Calculated properties

Cd2SSe [P4/mmm] was studied in rev-vdW-DF2, where its volumetric mass density equals 6.392 g cm⁻³, its nearest-neighbor distance averaged over all atoms equals 2.793 Å, its a equals 3.950 Å, its c equals 5.591 Å and its average distance from the Cd site to its 3 nearest neighbors equals 2.793 Å.

Within PET-OMat-S (machine-learned potential), Co6TaTi [No. 123] (-1% [100] uniaxial strain) is found to have an atomic volume of 11.7 Å³ per atom.

wurtzite AlN [No. 186] (-1% equibiaxial strain in (10-10)) was studied in revPBE+D3(BJ), where its calculated bandgap energy equals 4.69 eV. As measured, unstrained AlN (adamantine, P63mc) has a band gap of 6.2 eV (300 K).

Within PET-MAD-S 1.6 (machine-learned potential), Ag3CuIn8 [C222] (-4.5% biaxial strain in the (001) plane) is found to have an atomic volume of 20.9 Å³ per atom.